First-principles data

crystal, space group, system, method, remark, result
hydroxylated (101) face of α-cristobalite (SiO₂) bearing 4.9 Q³ silanols per nm², -, "etch step (*O)3Ge(OH) + HCl(g) → (*O)3GeCl + H2O(g) (HCl replacing OH; Ge in place of the reacting Si atom), 1.63 nm² cell", transition-state theory on r2SCAN+rVV10, this method missed its lab check on barriers, "log10 of the rate of crossing the barrier in s⁻¹ (from the gas at 1 Torr, per free site, 25 °C) -0.9; log10 of the rate of crossing the barrier in s⁻¹ (from the gas at 1 Torr, per free site, 250 °C) 0.4; log10 of the rate of crossing the barrier in s⁻¹ (from the gas at 1 Torr, per free site, 600 °C) 1.1; log10 of the rate constant of crossing the barrier in s⁻¹ (from the adsorbed state, 25 °C) 3.0; log10 of the rate constant of crossing the barrier in s⁻¹ (from the adsorbed state, 250 °C) 6.9; log10 of the rate constant of crossing the barrier in s⁻¹ (from the adsorbed state, 600 °C) 8.9"
amorphous Ga-Zn oxide (Ga:Zn = 1:2), -, "Ga atom (neighbours O at 1.81, 1.84, 1.86 and 1.88 Å; nearest metal Zn at 2.79 Å; 2.88 Å from the defect) at an O vacancy (charge +2; the missing O was bonded to 2 Ga and 2 Zn; nearest metals Zn at 1.6 Å, Zn at 2.1 Å, Ga at 2.4 Å, Ga at 2.9 Å and Zn at 3.1 Å)", LAK ΔSCF on r2SCAN geometries, "not checked against measurements; a learned potential made the glass; includes a lasting rearrangement of the glass; without the cell's charged background, about 0.2 eV higher per unit of positive charge", core-level Ga 2p binding-energy shift (relative to its element's mean in the defect-free film) 0.14 eV
the gas-phase reaction Be(OEt)2 → BeH(OEt) + MeCHO, -, -, r2SCAN-D4//PBE0-D3(BJ), not checked against measurements, reaction enthalpy at 298 K 201.0 kJ/mol
(110)/(114) asymmetric tilt interface between two fcc Ir grains in the Σ3 misorientation about [11̄0], -, -, r2SCAN, this method missed its lab check, grain boundary energy 1.145 J/m²; excess volume per area 0.21 Å
Ir_1 on Ru(0001), -, -, r2SCAN+rVV10, -, distance to the nearest Ru atom (at the easiest hop's saddle) 2.37 Å; height above the clean surface's outermost atom (at the easiest hop's saddle) 1.88 Å; Bader charge (at the easiest hop's saddle) -0.33 e; magnitude of its Hirshfeld spin moment (at the easiest hop's saddle) 0.96 μB
surface step CH₃CH(CH)NC(CH₃)O* + O* → CH₃CH(C)NC(CH₃)O* + OH* on the (0001) face of cobalt, -, -, RPBE//rev-vdW-DF2, -, activation barrier from the separately adsorbed reactants 1.27 eV
unmodified rhodium (111), -, "ordered monolayer of the thiol C18H38S (R-SH → RS* + ½ H2, R = octadecyl)", BEEF-vdW on rev-vdW-DF2 geometries, "not checked against measurements; a small difference, which magnifies errors", "reaction energy per added molecule (on going from 4.02 to 4.60 per nm², negative if favourable) -2.8 eV; reaction energy per added molecule (on going from 4.60 to 5.36 per nm², negative if favourable) -3.1 eV"
dinickel silicide, Pnma, titanium at the silicon position, PBEsol, not checked against measurements, "formation energy relative to that of Ti's most stable site (extreme Ni-rich limit, where a native defect costs no energy) 0.00 eV; formation energy relative to that of Ti's most stable site (extreme Si-rich limit, where a native defect costs no energy) 1.86 eV; formation energy relative to that of Ti's most stable site (chemical potentials midway between their two extremes) 0.23 eV"
"RuCp2 adsorbed on hydroxylated monoclinic HfO2(001), with 7.6 bridging OH per nm²", -, "coverage 0.95 per nm², intact", r2SCAN+rVV10, -, deformation energy of the surface 0.07 eV; deformation energy of the adsorbate 0.05 eV; interaction energy of the deformed adsorbate and surface -0.86 eV; nonlocal dispersion term of the adsorption energy -0.50 eV
the reaction Si2H6* → SiH3SiH2* + H* on Mo(110) precovered with 10.7 O per nm², -, 1.12 nm² cell, rev-vdW-DF2, "this method missed its lab check on clean surfaces' barriers; the layer rearranges into a lower form than its reference; the layer rearranges into a higher form than its reference, and a lower one may exist; an adsorbed state may be short-lived; the layer has a lower arrangement that the search missed; the barrier may be too low, as DFT didn't follow the whole path", reverse activation barrier from the separately adsorbed products 1.54 eV
reaction Ru(acac)3* → Ru(CH3C(O)CC(CH3)O)(acac)2* + H* on Al-terminated RuAl(100) precovered with 1.2 acac per nm², -, "1.61 nm² cell, acac: acetylacetonate", RPBE//rev-vdW-DF2, "the barrier may be too high, as the path starts above the reactants' lowest state; any barrier to entering the layer is left out", energy of the transition state relative to the gas-phase reactant 2.34 eV
adsorbate-free Si(100) with p(2×2) dimer buckling, -, "reaction Si3H8 → SiH(SiH3)2* + H*, 1.18 nm² cell", optB88-vdW//r2SCAN+rVV10, r2SCAN+rVV10 missed its lab check on barriers; a lower path may exist; an unconfirmed saddle; the saddle may be that of another motion, activation barrier (from the adsorbed state) 0.16 eV; transition-state energy (relative to the separated reactants) -0.73 eV